Computed values

FePt6Ni5 [Cmmm], neutral Pt vacancy (next to 1 Fe, 7 Ni and 4 Pt), 36-atom cell
functional: hybrid DFT (HSE06)
electronic density of states near the Fermi level (within about 0.4 eV): 0.322 states/eV per atom
spin polarization ratio near the Fermi energy: -28.79 %
net spin magnetization integrated over the cell: 33.84 Bohr magnetons
max. atomic spin moment m_s: 3.692 Bohr magnetons